First-principles data

## reaction Ru(acac)3* → Ru(CH3C(O)CHC(CH2)O)(acac)2* + H* on Ru(0001) precovered with 5.7 NH per nm², 1.59 nm² cell, acac: acetylacetonate
optB88-vdW//rev-vdW-DF2 results
remark: the same calculation in rev-vdW-DF2 missed its lab check on clean surfaces' barriers
energy of the transition state relative to the gas-phase reactant: -1.82 eV
energy of the transition state less that on the clean surface, both relative to the gas: 1.07 eV

## HF* → F* + H* on F-precovered Ir(211) (14.6 F atoms/nm²), periodic surface cell of 1.09 square nanometres
rev-vdW-DF2 results
remark: this method missed its lab check on clean surfaces' barriers; the layer has a lower arrangement that the search missed; the layer rearranges into a higher form than its reference, and a lower one may exist; only an estimate, as no saddle converged
energy of the transition state relative to the gas-phase reactant: 1.29 eV
energy of the transition state less that on the clean surface, both relative to the gas: 1.25 eV

## reaction RhCp(CO)2* → RhCp(CO)* + CO* on Rh(211)
optB88-vdW//rev-vdW-DF2 results
remark: the same calculation in rev-vdW-DF2 missed its lab check; a lower path, on which other bonds change too, may exist; the barrier may be far too high, as the path may not begin at the reactant's lowest pose; it probably has a faster way to split
energy of the transition state relative to the gas-phase reactant: -3.92 eV

## MoOCl4* → MoOCl3* + Cl* on Si-terminated tetragonal MoSi2(112) with 16.9 preadsorbed Si atoms/nm², periodic surface cell of 1.24 square nanometres
optB88-vdW//rev-vdW-DF2 results
remark: the same calculation in rev-vdW-DF2 missed its lab check on clean surfaces' barriers; the layer has a lower arrangement that the search missed; the saddle has no imaginary mode on a rigid slab; the surface itself rearranges; counts from the reactant's rearranged layer; the saddle is mainly another motion than the bond's breaking
energy of the transition state relative to the gas-phase reactant: -2.67 eV
energy of the transition state less that on the clean surface, both relative to the gas: 0.11 eV

## the reaction Al(CH3CH(CH2)CH3)2(Me-amd)* → Al(CH3CH(CH2)CH3)2* + Me-amd* on Al-terminated θ-CuAl2(001), Me-amd: N,N'-dimethylacetamidinate
RPBE//rev-vdW-DF2 results
remark: the path may rise further; only an estimate, as no saddle converged
energy of the transition state relative to the gas-phase reactant: 1.16 eV

## the reaction Si3H8* → SiH3SiHSiH3* + H* on Ru/Si-terminated CsCl-type RuSi(110)
rev-vdW-DF2 results
remark: this method missed its lab check; the surface itself rearranges; it probably has a faster way to split
energy of the transition state relative to the gas-phase reactant: -3.20 eV

## elementary step HCOOH* → CHOH* + O* on Cl-covered Mo(110) with 8.9 preadsorbed Cl atoms per nm², periodic surface cell of 1.12 square nanometres
optB88-vdW//rev-vdW-DF2 results
remark: the same calculation in rev-vdW-DF2 missed its lab check on clean surfaces' barriers; the layer rearranges into a higher form than its reference, and a lower one may exist; any barrier to entering the layer is left out
energy of the transition state relative to the gas-phase reactant: 0.29 eV

## reaction Si2Cl6* → 2 SiCl3* on Si-terminated C49-TiSi2(021) (axes a < c < b)
RPBE//rev-vdW-DF2 results
remark: only an estimate, as no saddle converged; further bonds break past the saddle
energy of the transition state relative to the gas-phase reactant: 1.75 eV

## reaction Ti(CH3)2Cp2* → Ti(cyclo[CCHCHCHCH])(CH3)2(Cp)* + H* on Al-terminated Al3Ti(110)
RPBE//rev-vdW-DF2 results
remark: it probably has a faster way to split
energy of the transition state relative to the gas-phase reactant: 1.81 eV

## reaction Al(C2H5)3* → Al(C2H5)2* + C2H5* on Al/Ni-terminated NiAl(110) precovered with 3.2 C2H5 per nm², periodic surface cell of 0.94 square nanometres
RPBE//rev-vdW-DF2 results
remark: the saddle has no imaginary mode on a rigid slab
energy of the transition state relative to the gas-phase reactant: 1.42 eV
energy of the transition state less that on the clean surface, both relative to the gas: 0.99 eV

## the reaction SiF3N(CH3)2* → N(CH3)2* + SiF3* on Si-terminated NiSi2(111)
RPBE//rev-vdW-DF2 results
energy of the transition state relative to the gas-phase reactant: 1.40 eV

## dissociation of adsorbed SiH3CH3 into adsorbed CH3 and SiH3 on the Si-terminated TaSi2(10-12) surface
optB88-vdW//rev-vdW-DF2 results
remark: the same calculation in rev-vdW-DF2 missed its lab check; only an estimate, as no saddle converged; a reactant or product has no intact minimum; further bonds break past the saddle
energy of the transition state relative to the gas-phase reactant: 0.51 eV

## reaction Ni(iPr-dad)2* → Ni(iPr-dad)* + iPr-dad* on Ni/Si-terminated NiSi(111), iPr-dad: 1,4-diisopropyl-1,4-diazabutadiene
RPBE//rev-vdW-DF2 results
remark: the path may rise further; only an estimate, as no saddle converged
energy of the transition state relative to the gas-phase reactant: 1.22 eV

## the reaction Si(CH3)3(N(C(CH3)(NCH3))(CH3))* → Me-amd* + Si(CH3)3* on Cu(111), Me-amd: N,N'-dimethylacetamidinate
RPBE//rev-vdW-DF2 results
energy of the transition state relative to the gas-phase reactant: 2.52 eV

## elementary step *SiI3OC(CH3)(CHC(CH3)(O)) → *acac + *SiI3 over CoSi2(111) (Si-terminated), acac: acetylacetonate
r²SCAN+rVV10//rev-vdW-DF2 results
remark: the same calculation in rev-vdW-DF2 missed its lab check; only an estimate, as no saddle converged
energy of the transition state relative to the gas-phase reactant: -0.99 eV